{"compound": "ordered Hf0.5Zr0.5", "space_group": "#187", "system": "biaxial ε∥ = +2%, (0001) plane", "method": "DFT (PBE)", "density of states N(E) averaged over approximately EF ± 0.2 eV [states/eV per atom]": 0.893, "avg. Fermi velocity vF [10⁵ m/s]": 3.262, "mean in-plane stress σ∥ (positive = tensile) [GPa]": 3.394}
{"compound": "LaScB2S6", "space_group": "#148", "method": "r2SCAN meta-GGA", "ΔEf [eV atom⁻¹]": -1.36}
{"compound": "Ca2TaSnO6", "space_group": "#123", "method": "LAK", "computed band gap Eg [eV]": 0.00}
{"compound": "ordered Mg2Hf0.5Ti0.5O4", "space_group": "#17", "method": "DFT (PBEsol)", "remark": "doubtful", "directionally averaged hole effective mass (harmonic mean) [m_e]": 1.359}
{"compound": "CoNi3Si8", "space_group": "Cmmm", "system": "+1% uniaxial strain along [001]", "method": "CHGNet 0.3.0 (machine-learned potential)", "volume per atom [Å^3/atom]": 13.1}
{"compound": "rhombohedral BFO", "system": "P = 1.5 GPa", "method": "HSE06 hybrid DFT", "net magnetization [Bohr magnetons per atom]": 0.00, "experiment": "BiFeO3 (perovskite): saturation moment per atom = 0.01 μB (in a saturating field, 5 K, weak ferromagnetism of canted antiferromagnet, epitaxial film, SQUID magnetometry)"}
{"compound": "Ga3AlP2As2", "space_group": "Amm2", "system": "+2.4% uniaxial strain along [010]", "method": "GFN1-xTB (tight binding)", "volume per atom [Å^3/atom]": 22.9}
{"compound": "TiSnSi2O8", "space_group": "#6", "method": "MACE-MPA-0 (machine-learned potential)", "Voigt–Reuss–Hill shear modulus [GPa]": 132.6, "aggregate Young's modulus Y (VRH) [GPa]": 332.0, "Hill-averaged Poisson ratio": 0.252, "isotropic aggregate VP [km s⁻¹]": 8.971, "vt (polycrystal) [km s⁻¹]": 5.165, "θD from elastic constants [K]": 798.9}
{"compound": "ordered Hf0.25Zr0.5Ti0.25O2", "space_group": "#6", "system": "-0.5% [001] uniaxial strain", "method": "DFT (PBEsol)", "directionally averaged hole effective mass (harmonic mean) [m_e]": 2.529, "E_strain [meV per atom]": 0.078, "uniaxial stress (+ tensile, − compressive) [GPa]": -0.196}
{"compound": "FeMnNi", "space_group": "I4mm", "method": "DFT (PBE)", "remark": "not the ground state", "density of states N(E) averaged over approximately EF ± 0.2 eV [states/eV per atom]": 1.405, "avg. Fermi velocity vF [10⁵ m/s]": 2.284, "spin polarization near the Fermi level [%]": 45.28, "highest spin moment of any atom [μ_B]": 2.236}
{"compound": "ZrSi4C5", "space_group": "#156", "method": "PBE0@PBE", "computed band gap Eg [eV]": 2.16}
{"compound": "hexagonal InGaO3", "space_group": "P63/mmc", "system": "+2% biaxial strain in the (0001) plane", "method": "GW (G₀W₀@PBE)", "computed lowest direct bandgap [eV]": 2.917, "experiment": "unstrained InGaO3 (β-Ga2O3 type, C2/m): band gap = 3.3 eV (approximate)"}
{"compound": "CuAl2O4", "space_group": "Fd-3m", "method": "r2SCAN+D3(BJ)", "density of states N(E) averaged over approximately EF ± 0.4 eV [states/eV per atom]": 0.422, "spin polarization near the Fermi level [%]": -96.64, "highest spin moment of any atom [μ_B]": 0.667}
{"compound": "TiSnSe2Te2", "space_group": "#6", "method": "PBE+D3(BJ)", "volume per atom [Å^3/atom]": 26.7}
{"compound": "MnPt5Ni6", "space_group": "#123", "method": "DFT (PBEsol)", "density of states N(E) averaged over approximately EF ± 0.4 eV [states/eV per atom]": 1.457, "spin polarization near the Fermi level [%]": -21.47, "highest spin moment of any atom [μ_B]": 3.319}
{"compound": "ordered SnGe0.5Si1.5N4", "space_group": "#6", "method": "PBE+D3", "directionally averaged hole effective mass (harmonic mean) [m_e]": 1.482}